DFT results

TaRh₂Ga (space group P4/mmm), (110) facet, 8.1-Å-thick slab by HISS+SOC => workfunction 4.7 eV
ruthenium monoboride (space group P6₃/mmc), (101̄0) facet, 7.4-Å-thick slab by SG4 (remark: doubtful: it includes the strain energy of another functional's geometry) => surface energy 2.6 J m-2
InGa₅PSb₅ (space group P3m1), gallium-site silicon (site 1 of 5), 1/20 substitution by SevenNet-l3i5 (machine-learned potential) => substitution energy 0.7 eV
ordered NiTe₀.₅Se₁.₅, neutral missing nickel atom (next to 4 Se and 2 Te) in a sheet, 36-atom simulation cell by HSE => DOS within ~0.4 eV of EF 0.264 states/eV per atom
ordered Zr₀.₂₅Ti₀.₇₅N (space group I4/mmm), (100) facet, 8.6-Å-thick slab by r²SCAN+rVV10 => DOS within ~0.2 eV of EF 0.480 states/eV per atom
orthorhombic calcium titanate (space group Pnma), calcium-site copper, 1/8 substitution by r²SCAN => theoretical largest energy gap near the Fermi level 1.553 eV, theoretical electronic gap between occupied and empty levels 1.051 eV; vs expt.: undoped CaTiO3 (Pnma): band gap = 3.4 eV (ceramic, approximate)
LaAu3 (space group P63/mmc) by BEEF-vdW => cell volume per atom 24 A^3/atom
SrMgSc₂Au₄ (space group R3̄m) by HSE12s => DOS within ~0.4 eV of EF 0.523 states/eV per atom